Simulation summary

- In2TeS2(110) slab (No. 109): DFT (r2SCAN) surface energy 0.38 J/m^2
- ThZrC2 (R-3m): DFT (r2SCAN) formation enthalpy -0.57 eV per atom
- Tl3Te2S4 (No. 15): r²SCAN+rVV10 formation enthalpy -0.23 eV per atom
- zirconium tin oxide (ZrSnO4) (No. 13): DFT (r2SCAN) V/N 12.2 Å³ per atom
- hafnium selenide (Hf3Se2) (No. 194): r²SCAN+rVV10 V/N 20.0 Å³ per atom
- barium zirconium oxide (Ba6ZrO8) (No. 225): hybrid DFT (HSE06) calculated Eg 4.02 eV
- iron nickel antimonide (FeNi15Sb4) (No. 11): DFT (r2SCAN) (remark: the magnetic order is undecided) largest site-resolved magnetic moment 3.26 μ_B, μ0M 0.27 T, magnitude of the spin polarisation of the Fermi-level density of states 21 %, energy of the lowest non-ferromagnetic order relative to the ferromagnetic state 0.0 meV per magnetic atom
- chalcopyrite BeSnAs2: hybrid DFT (HSE06) calculated minimum vertical gap between the valence and conduction bands 1.51 eV, calculated fundamental gap including spin–orbit effects 1.19 eV
- LaMo2SbO9 (No. 15), strontium atom occupying a lanthanum lattice site: the study of a defect (r²SCAN, against HSE06's band edges, with one trapped carrier's self-interaction removed) energy of formation of the defect with the Fermi energy at the gap centre, in the growth limit that favours it 0.81 eV
- Ti-W-Al compound Ti7WAl24 (No. 123): DFT (r2SCAN) ρ 3.90 g/cc, energy above the convex hull of competing phases 1 meV/atom, E_coh 4.38 eV per atom, DOS at EF 0.35 per eV per atom
- TbBr (R-3m), no spin: r²SCAN+D4 V/N 31.1 Å³ per atom
- nickel indium molybdenum oxide (NiIn18Mo2O36) (No. 1): DFT (r2SCAN) (remark: the magnetic order is undecided) largest site-resolved magnetic moment 0.61 μ_B, μ0M 0.03 T, energy of the lowest non-ferromagnetic order relative to the ferromagnetic state 0.0 meV per magnetic atom
- trirutile-type nickel tantalate(110) slab: r²SCAN+U ionization energy 7.43 eV
- Ba2Sr2Au3 (I213): DFT (r2SCAN) shear modulus G 9 GPa, Young modulus 25 GPa
- defect chalcopyrite mercury selenogallate: r²SCAN, averaged at 300 K, over all directions mean hole effective mass mh* 0.68 m_e
- hexagonal perovskite Ba5Ta4O15(0001) slab, against: ZnO: r²SCAN+rVV10 semi-local DFT ionization potential (IP) 5.16 eV, electron affinity χ from a semilocal functional 1.58 eV
- Mg-Zr-Ga compound MgZr2Ga2 (No. 127), (310) surface: DFT (r2SCAN) surface energy 1.67 J/m^2
- KBaAsO4 (Pnma): DFT (r2SCAN) ρ 4.43 g/cc, energy above the convex hull of competing phases -21 meV/atom, E_coh 4.75 eV per atom
- DyTaN2 (Pnma): DFT (r2SCAN) (remark: 4f moments left out) total magnetic moment per atom 0.00 μ_B/atom
- magnesium scandium sulfide thiospinel: r²SCAN+rVV10 formation enthalpy -2.07 eV per atom
- ordered CdTe0.2S0.8 (No. 82): DFT (r2SCAN) ρ 5.02 g/cc, energy above the convex hull of competing phases 18 meV/atom, E_coh 2.68 eV per atom
- Sr2NbO4 (Cmce), (001) surface: DFT (r2SCAN) surface energy 0.96 J/m^2
- barium aluminum oxide (Ba5Al6O14) (No. 36): hybrid DFT (HSE06) V/N 15.3 Å³ per atom
- Ca-Pt-Ga compound Ca3Pt2Ga2 (No. 57): DFT (r2SCAN) lowest antisite pair formation energy 0.77 eV
- CaW3O9 (P21/m): r²SCAN+U calculated Eg 0.00 eV
- Ti-Rh-Cu compound TiRh2Cu (No. 123), (111) surface: DFT (r2SCAN) surface energy 2.17 J/m^2
- sodium tin oxide (Na2Sn4O9) (No. 165): DFT (r2SCAN) formation enthalpy -1.83 eV per atom
- Pb31MoSe32 (I4/mmm): r²SCAN+rVV10 (remark: the magnetic order is undecided) largest site-resolved magnetic moment 2.40 μ_B, μ0M 0.02 T, magnitude of the spin polarisation of the Fermi-level density of states 44 %, energy of the lowest non-ferromagnetic order relative to the ferromagnetic state 0.0 meV per magnetic atom
- yttrium aluminum silicide (Y2Al3Si) (No. 25), (110) surface: DFT (r2SCAN) work function φ 4.00 eV
- LiGe2As3 (No. 9): r²SCAN+rVV10 ρ 4.62 g/cc, energy above the convex hull of competing phases 36 meV/atom, E_coh 3.35 eV per atom
- CuPt-ordered Ga0.5Al0.5As(01-18) slab: HSE06, as a correction to r²SCAN+rVV10 IP_HSE06 5.53 eV, electron affinity χ of the lowest-energy surface calculated with HSE06 3.76 eV
- Ca-Tl compound CaTl2 (No. 194): r²SCAN+rVV10 shear modulus G 20 GPa, Young modulus 52 GPa